DFT results

NbTiN2 (P-3m1)
functional: DFT (PBEsol)
calculated energy gap: 0.00 eV

GeSi5N8 (R-3m), neutral Si vacancy (4-fold site), 28-atom cell
functional: DFT (PBEsol)
avg. 1NN radial relaxation around the defect (+ outward, − inward): 0.191 angstrom
maximum atomic displacement in the host lattice: 0.227 angstrom

AuBe (P213), (001) surface, 4.7 Å film
functional: RPBE
remark: doubtful: it includes the strain energy of another functional's geometry
surface energy: 0.88 J m-2

Bi1 Na3 O4 (#13), germanium on the bismuth site, 1 in 4
functional: DFT (PBEsol)
total magnetic moment per cell: 0.999 μB
largest single-site spin moment (m_max): 0.378 μB

C3 Cr1 Mo1 Ta1 (#156), under +1% of biaxial strain in the (0001) plane
functional: DFT (PBE)
unit cell dimension a: 3.124 angstrom
lattice constant c: 7.282 angstrom

TaS2 (R-3m)
functional: DFT (LDA)
DOS near E_F (about ±0.2 eV): 0.481 states/eV per atom
mean Fermi velocity ⟨v_F⟩: 5.392 10⁵ m/s

ordered Si0.875Ge0.125 (#215)
functional: PET-OMat-S (machine-learned potential)
transverse elastic wave velocity in the polycrystal: 4.677 km/s
Debye temperature from elastic constants: 560.1 K

L12 Ni3Al, (111) facet, 4.1 Å film
functional: DFT (PBEsol)
mean distance to the closest neighbouring atom: 2.423 angstrom
distance between the top and bottom atomic planes of the slab: 2.229 angstrom
smallest interatomic separation: 2.398 angstrom

ordered Hf0.5Zr0.5O2 (#11), (010) facet, 7.2 Å film
functional: HSE06@PBE
ionization potential: 7.15 eV

C1 In1 Ti1 Zr1 (#187), neutral native titanium interstitial, 32-atom cell
functional: DFT (PBEsol)
DOS near E_F (about ±0.4 eV): 0.480 states/eV per atom

rutile VO2 (P42/mnm), (100) surface, 6.8 Å film
functional: DFT (PBEsol)
work function φ: 5.73 eV
measured: VO2 (P21/c): work function 4.81 eV

Au4 In2 Rb1 (#140), neutral indium-on-gold antisite defect, 28-atom cell
functional: DFT (r2SCAN)
DOS near E_F (about ±0.4 eV): 0.343 states/eV per atom